Calculated properties

Zn7Cu (Fmmm), -4.5% biaxial strain in the (010) plane, other dimensions held
functional: HSE06
computed band gap: 0.0 eV

C5H7N11O6 (P-1), at 1 GPa
functional: optB88-vdW
computed smallest direct gap: 1.688 eV

rhombohedral ordered Mg0.25Hg0.75Se (R3m)
functional: PET-OMAD-S (machine-learned potential)
remark: without LO-TO splitting
highest zone-center phonon frequency: 277 cm-1

tetragonal In2Ag2Sn3 (I4/mmm)
functional: PET-OMat-S (machine-learned potential)
remark: without LO-TO splitting
highest zone-center phonon frequency: 102 cm-1

Pd2AuAgSn4 (P-3m1)
functional: MACE-MPA-0 (machine-learned potential)
formation energy: -0.3 eV/atom

rhombohedral Sc2TiBiO6 (R3)
functional: MACE-MPA-0 (machine-learned potential)
volume: 13 Å³/atom

hexagonal Ta6FeBi2 (P-62m)
functional: PBEsol
remark: without LO-TO splitting
highest zone-center phonon frequency: 245 cm-1

orthorhombic copper manganese tin sulfide (Aem2), on the lattice of Cu2HgSnS4
functional: r2SCAN
mean distance to the nearest neighbour: 2.345 Å
mean distance from the Mn site to its 4 nearest neighbours: 2.456 Å

trigonal Ag7Sn2 (P-3m1)
functional: PET-OMat-S (machine-learned potential)
remark: without LO-TO splitting
highest zone-center phonon frequency: 122 cm-1

orthorhombic Li5NBr2 (Immm), +3% biaxial strain in the (001) plane
functional: HSE06
longest distance from Li to its first shell of neighbours: 2.000 Å
strain normal to the (001) plane: -1.386 %

tetragonal carbon disulfide (P42/mnm)
functional: r2SCAN+D3(BJ)
remark: doubtful
mean electron effective mass: 1.51 m_e

monoclinic Zn4Sn2Te3Se3 (C2/m)
functional: PET-OMat-S (machine-learned potential)
bulk modulus: 31 GPa

SnInBiTe4, nanosheet
functional: HSEsol
computed band gap: 0.5 eV

Pb3Hg2S4Te (R3m)
functional: SCAN
density of states within about 0.2 eV of the Fermi level: 0.089 states/eV per atom

monoclinic Ag2HgGeSSe3 (Cm)
functional: LMBJ
remark: doubtful
hole mass (harmonic mean over directions): 0.387 m_e

NbPt (P4/nmm)
functional: r2SCAN
volume: 17 Å³/atom